Calculated properties

Formula; Symmetry; System; Functional; Result
Al₆GaP₃As₄; R3m, no. 160; -; r2SCAN; mean atomic volume 21.8 Å^3/atom
TeS2; R-3m; -; r2SCAN+D3(BJ); mean atomic volume 24.8 Å^3/atom
fergusonite LuNbO4; C2/c; -1% biaxial strain in the (001) plane; PET-MAD-S 1.6 (machine-learned potential); wavenumber of the lowest-lying optical phonon at the Brillouin zone centre (negative if imaginary) 111.4 1/cm
MgYAu2Zn2; P-3m1; -; PET-OMAD-S (machine-learned potential); wavenumber of the lowest-lying optical phonon at the Brillouin zone centre (negative if imaginary) 65.35 1/cm